(010) monoclinic Bi2ZnF8 surface (C2/m), t_film = 3.7 Å / HSE06 / surface energy 0.33 J/m²
(010) monoclinic Bi2MgO4 surface (C2/m), t_film = 5.0 Å / PBEsol / surface energy 1.04 J/m²
(110) orthorhombic BiAu2Sr2 surface (Cmmm), t_film = 13.5 Å / r2SCAN+SOC / surface energy 0.85 J/m²
(001) orthorhombic CuCo6Ti5 surface (Immm), t_film = 6.0 Å / EAM (force field) / surface energy 1.77 J/m²
(311) L12 Pd3Fe surface (Pm-3m), t_film = 3.5 Å / PBEsol / surface energy 2.06 J/m²
TaN (I41md), (110) surface, 5.1 Å film / MS0 (remark: doubtful: it includes the strain energy of another functional's geometry) / surface energy 3.04 J/m²
BeZnTe2 (Cm), (010) surface, 10.3 Å film / r2SCAN / surface energy 0.35 J/m²
(010) monoclinic Ni2WTiSi2 surface (P21/m), t_film = 5.4 Å / LDA (remark: doubtful: it includes the strain energy of another functional's geometry) / surface energy 3.04 J/m²
(010) orthorhombic InBi2SbTe6 surface (Imm2), t_film = 6.3 Å / HSE06 (remark: doubtful: it includes the strain energy of another functional's geometry) / surface energy 0.09 J/m²
Mg2Sc3Ni2 (Cmmm), (110) surface, 3.6 Å film / PET-OMat-S (machine-learned potential) / surface energy 1.24 J/m²
(100) triclinic Al4Zn4Ag3 surface (P-1), t_film = 14.1 Å / HSEsol (remark: doubtful: it includes the strain energy of another functional's geometry) / surface energy 1.14 J/m²
(110) monoclinic MgCaF4 surface (C2/c), t_film = 9.6 Å / r2SCAN / surface energy 0.76 J/m²